First-principles data

RhSnCl5 (P2_1) / r2SCAN / bulk elastic modulus 7 GPa